First-principles data

Q: What does r2SCAN meta-GGA give for Si on B's site in BN (F-43m) (charge +1) (remark: such values missed their lab check)?
A: The mean initial-state N 1s binding energy shift of 4 atoms at 1.7 Å from the defect centre, relative to the pristine crystal is 0.99 eV.

Task: estimate the r2SCAN meta-GGA result for carbon in an interstitial position (C_i) in beta-Si3N4 (#176) (charge -2, on the N site with 3 Si at 1.73 to 1.74 Å) (remark: such values missed their lab check).
Answer: N 1s binding energy shift from the defect-free crystal in the initial-state approximation, for one atom 3.4 Å from the defect centre (lower value of 2 site types at this distance) -1.29 eV, N 1s BE(defective) − BE(pristine), initial state only, single atom, higher-valued of 2 kinds of site at 3.4 Å from the defect centre -0.76 eV, initial-state ΔBE(N 1s) vs. defect-free crystal (single atom at r = 3.5 Å from defect center) -0.71 eV and initial-state ΔBE(N 1s) vs. defect-free crystal (single atom at r = 4.3 Å from defect center) -1.46 eV

Task: estimate the r2SCAN meta-GGA result for oxygen in an interstitial position (O_i) in wurtzite GaN (charge 0) (remark: such values missed their lab check).
Answer: initial-state ΔBE(N 1s) vs. defect-free crystal (single atom at r = 1.5 Å from defect center) 0.60 eV, initial-state ΔBE(N 1s) vs. defect-free crystal (single atom at r = 2.4 Å from defect center) -0.27 eV, mean initial-state N 1s binding energy shift of 2 atoms at 2.8 Å from the defect centre, relative to the pristine crystal -0.04 eV, mean initial-state N 1s binding energy shift of 2 atoms at 3.0 Å from the defect centre, relative to the pristine crystal 0.06 eV, mean initial-state N 1s binding energy shift of 2 atoms at 3.3 Å from the defect centre, relative to the pristine crystal 0.11 eV and initial-state ΔBE(N 1s) vs. defect-free crystal (single atom at r = 3.6 Å from defect center) -0.13 eV

Task: estimate the r2SCAN meta-GGA result for O on N's site in wurtzite AlN (P63mc) (charge +1) (remark: such values missed their lab check).
Answer: mean initial-state N 1s binding energy shift of 3 atoms at 3.0 Å from the defect centre, relative to the pristine crystal 0.60 eV and mean initial-state N 1s binding energy shift of 8 atoms at 3.1 Å from the defect centre, relative to the pristine crystal 0.59 eV